Computed values

rev-vdW-DF2 predicts that the reaction (MeCp)* + O* → cyclo[C(CH2)CHCHCHCH]* + OH* on Pt(111) (remark: this method missed its lab check; the barrier may be too low, as DFT didn't follow the whole path) has a reaction barrier referenced to the separately adsorbed reactants of 0.87 eV.

rev-vdW-DF2 gives the reaction Mo(C6H6)2* + O* → Mo(cyclo[CCHCHCHCHCH])(C6H6)* + OH* on Mo(110) precovered with 9.1 O per nm² (1.75 nm² surface supercell) (remark: this method missed its lab check on clean surfaces' barriers; the barrier may be far too high, as the path may not begin at the reactant's lowest pose) a reaction barrier referenced to the separately adsorbed reactants of 1.80 eV.

rev-vdW-DF2 gives the reaction MoCp2* + H* → Mo(Cp)* + CpH* on Si-terminated tetragonal MoSi2(112) (remark: this method missed its lab check; the surface itself rearranges; the saddle is only one stage's, and another may be higher; DFT didn't follow the whole path) a reaction barrier referenced to the separately adsorbed reactants of 1.23 eV.

RPBE//rev-vdW-DF2 predicts that the reaction Ru(CH2CHCH2)2(cod)* + H* → Ru(CH2CHCH2)(cod)* + CH3CHCH2* on Ru(0001) (cod: 1,5-cyclooctadiene) has a reaction barrier referenced to the separately adsorbed reactants of 1.13 eV.

rev-vdW-DF2 gives the step NH3* + I* → NH2* + HI* on NbSi2(10-12) with Si termination (remark: this method missed its lab check) a reaction barrier referenced to the separately adsorbed reactants of 1.37 eV.

optB88-vdW//rev-vdW-DF2 gives the elementary step Rh(CH2CHCH2)3* + O* → Rh(CH2CHCH2)2(CH2CHCH)* + OH* on Rh(211) (remark: the same calculation in rev-vdW-DF2 missed its lab check) a reaction barrier referenced to the separately adsorbed reactants of 1.26 eV.

rev-vdW-DF2 predicts that the reaction Ni(tmeda)Cl2* + AlH(CH3)2* → Ni(tmeda)Cl* + AlH(CH3)2Cl* on Al/Ni-terminated NiAl(110) (tmeda: tetramethylethylenediamine) (remark: this method missed its lab check; only an estimate, as no saddle converged; further bonds break past the saddle) has a reaction barrier referenced to the separately adsorbed reactants of 0.34 eV.

optB88-vdW//rev-vdW-DF2 predicts that the reaction Ti(CH3CH(CH2)CH3)(CH3)Cl2* + H* → Ti(CH3)Cl2* + CH3CH(CH3)CH3* on Al-terminated γ-TiAl(110) (remark: the same calculation in rev-vdW-DF2 missed its lab check; a much lower path may exist) has a reaction barrier referenced to the separately adsorbed reactants of 1.35 eV.

RPBE//rev-vdW-DF2 gives c-[C(CHCH2)CHCHCHCH]* + O* → c-[C(CHCH)CHCHCHCH]* + OH* on Ni(111) a reaction barrier referenced to the separately adsorbed reactants of 1.27 eV.

r2SCAN+rVV10//rev-vdW-DF2 predicts that the reaction NH3* + O* → NH2* + OH* on Ni/Si-terminated NiSi(010) (axes b < a < c) (remark: the same calculation in rev-vdW-DF2 missed its lab check) has a reaction barrier referenced to the separately adsorbed reactants of 0.59 eV.

optB88-vdW//rev-vdW-DF2 predicts that the reaction Ir(hfac)* + O* → Ir* + CF3C(O)2CHC(CF3)O* on Ir(111) (hfac: hexafluoroacetylacetonate) (remark: the same calculation in rev-vdW-DF2 missed its lab check; the saddle is only one stage's, and another may be higher; DFT didn't follow the whole path) has a reaction barrier referenced to the separately adsorbed reactants of 2.12 eV.

RPBE//rev-vdW-DF2 gives the reaction Co(tmeda)Cl2* + SiCl3* → Co(tmeda)Cl* + SiCl4* on Co/Si-terminated CoSi(100) (tmeda: tetramethylethylenediamine) (remark: the saddle has no imaginary mode on a rigid slab; the barrier may be far too high, as the path may not begin at the reactant's lowest pose) a reaction barrier referenced to the separately adsorbed reactants of 1.85 eV.

rev-vdW-DF2 gives the reaction H2O* + O* → 2 OH* on Si-terminated IrSi(011) (axes b < a < c) (remark: this method missed its lab check) a reaction barrier referenced to the separately adsorbed reactants of 0.02 eV.

optB88-vdW//rev-vdW-DF2 gives the Al(CH3)3I + TaI4 → Al(CH3)2I + Ta(CH3)I4 reaction with all species adsorbed on Al-terminated Al3Ta(110) (remark: the same calculation in rev-vdW-DF2 missed its lab check; only an estimate, as no saddle converged; further bonds break past the saddle) a reaction barrier referenced to the separately adsorbed reactants of 1.28 eV.

RPBE//rev-vdW-DF2 gives the reaction Ta(N(CH3)2)* + H* → Ta* + HN(CH3)2* on N-terminated ε-TaN(10-11) (remark: the saddle is only one stage's, and another may be higher; DFT didn't follow the whole path) a reaction barrier referenced to the separately adsorbed reactants of 2.72 eV.

optB88-vdW//rev-vdW-DF2 predicts that the reaction Rh(C2H5)(PF3)2* + H* → Rh(PF3)2* + C2H6* on Al/Rh-terminated RhAl(110) (remark: the same calculation in rev-vdW-DF2 missed its lab check) has a reaction barrier referenced to the separately adsorbed reactants of 0.41 eV.

RPBE//rev-vdW-DF2 predicts that the reaction Si2H6* + I* → SiH3SiH2* + HI* on Cu(111) (remark: an adsorbate has partly split; close to its periodic image, so may depend on the cell's size; only an estimate, as no saddle converged) has a reaction barrier referenced to the separately adsorbed reactants of 1.53 eV.

RPBE//rev-vdW-DF2 predicts that the reaction Al(CH3)2* + WO2Cl2* → Al(CH3)2Cl* + WO2Cl* on W(110) (remark: a pose with a barely broken bond is lower; only an estimate, as no saddle converged) has a reaction barrier referenced to the separately adsorbed reactants of 0.17 eV.

RPBE//rev-vdW-DF2 gives the reaction Mo(N(CH3)2)(NH2)* + H* → Mo(NH2)* + HN(CH3)2* on Mo/N-terminated β-Mo2N(001) (remark: the saddle is only one stage's, and another may be higher; DFT didn't follow the whole path) a reaction barrier referenced to the separately adsorbed reactants of 1.55 eV.